At the DFT (r2SCAN) level, Ir1 Rh1 Si2 in P2_1/m ((010) in-plane biaxial strain of -0.5%) (remark: doubtful: the average over energy may be far from the value at the Fermi level itself, and can even change the other way) shows a near-Fermi-level density of states (DOS, window half-width ≈ 0.2 eV) of 0.334 states/eV per atom.
According to DFT (r2SCAN), Al5 Bi4 In2 P3 in R3m has a ΔEf of -0.1 eV/atom.